HSE06-D3(BJ)//r2SCAN+rVV10 gives the reaction Zr* + F* + HNMe2(g) → Zr(NMe2)* + HF(g) at a top Zr atom (originally bonded to 6 F) on amorphous form of ZrF₄ (1.39 nm² slab cell) (remark: not checked against measurements; one site of one small amorphous model) a reaction energy of the ligand uptake step of 0.66 eV.
RPBE//r2SCAN+rVV10 gives the reaction Sc* + F* + Hdmae(g) → Sc(dmae)* + HF(g) (dmae = 2-dimethylaminoethoxide) at a top Sc atom (originally bonded to 5 F) on ScF3(100) at its fivefold site (1.62 nm² cell) (remark: not checked against measurements; includes a rearrangement of the surface) a reaction energy of the ligand uptake step of 0.44 eV.
rev-vdW-DF2//r2SCAN+rVV10 gives the reaction Al* + F* + Zn(C2H5)2(g) → Al(C2H5)* + ZnF(C2H5)(g) at a top Al atom (originally bonded to 3 N and 3 F) on AlN(0001), with three F for every four top Al atoms (1.33 nm² cell) (remark: not checked against measurements; the polar slab has an unscreened field) a reaction energy of the ligand uptake step of 0.56 eV.
HSE06-D3(BJ)//r2SCAN+rVV10 gives the reaction Ti* + F* + SiI4(g) → TiI* + SiFI3(g) at a top Ti atom (originally bonded to 4 O and 2 F) on fluorinated anatase TiO₂(101) at an F density of 10.3 per nm² (1.16 nm² slab cell) (remark: not checked against measurements) a reaction energy of the ligand uptake step of -0.38 eV.
HSE06-D3(BJ)//r2SCAN+rVV10 gives the reaction Hf* + CO(g) → Hf(CO)* at a top Hf atom (originally bonded to 6 F) on amorphous HfOF2 (1.39 nm² cell) (remark: not checked against measurements; a state may be metastable; one site of one small amorphous model) a reaction energy of the ligand uptake step of -0.34 eV.
ωB97M-V//r2SCAN+rVV10 predicts that the reaction Mn(SCH3)* + Cl* + CH3SH(g) → Mn(SCH3)2* + HCl(g) at a top Mn atom (originally bonded to 5 Cl) on MnCl₂ (101̄4) surface (1.58 nm² slab cell) (remark: not checked against measurements) has a reaction energy of the ligand uptake step of 0.46 eV.
HSE06-D3(BJ)//r2SCAN+rVV10 predicts that the reaction Ga* + TMEDA(g) → Ga(TMEDA)* (TMEDA = tetramethylethylenediamine) at the added Ga atom (originally bonded to 6 F) on GaF₃(011̄2) + 1 GaF₃ unit (2.01 nm² slab cell) (remark: not checked against measurements) has a reaction energy of the ligand uptake step of -3.09 eV.
RPBE//r2SCAN+rVV10 gives the reaction HfCl3* + F* + HCl(g) → HfCl4* + HF(g) at a top Hf atom (originally bonded to 6 F) on HfF₄ (1̄11) surface (1.78 nm² slab cell) (remark: not checked against measurements; a state may be metastable) a reaction energy of the ligand uptake step of 0.94 eV.
HSE06-D3(BJ)//r2SCAN+rVV10 gives the reaction In(NMe3)* + NMe3(g) → In(NMe3)2* at a top In atom (originally bonded to 6 F) on InF₃ (011̄2) surface (1.17 nm² slab cell) (remark: not checked against measurements; a state may be metastable) a reaction energy of the ligand uptake step of 0.45 eV.
rev-vdW-DF2//r2SCAN+rVV10 gives the reaction Fe* + CH3COOH(g) → Fe(CH3COO)* + 0.5 H2(g) at the added Fe atom (originally bonded to 4 Fe) on adatom on Fe(110) (1.44 nm² slab cell) (remark: not checked against measurements; a state may be metastable) a reaction energy of the ligand uptake step of -1.70 eV.
RPBE//r2SCAN+rVV10 gives the reaction Cu* + Cl* + Hhfac(g) → Cu(hfac)* + HCl(g) at a top Cu atom (originally bonded to 3 Cl) on CuCl (110) surface (1.60 nm² slab cell) (remark: not checked against measurements; the whole slab distorted, so it may not be the real surface) a reaction energy of the ligand uptake step of 1.44 eV.
rev-vdW-DF2//r2SCAN+rVV10 predicts that the reaction CoCl2(py)* + pyridine(g) → CoCl2(py)2* (py = pyridine) at a top Co atom (originally bonded to 5 O) on clean CoO(100) (1.42 nm² slab cell) (remark: not checked against measurements; a state may be metastable; its electronic state is in doubt) has a reaction energy of the ligand uptake step of -0.51 eV.